When Fe2PtPdNi8 [P2/m] is calculated with PBE, the formation energy from the elements is -0.1 eV per atom.

We ran RPBE on KYTi2O6 [Amm2] (remark: doubtful: it includes the strain energy of another functional's geometry) and found that its formation energy from the elements is -2.8 eV per atom.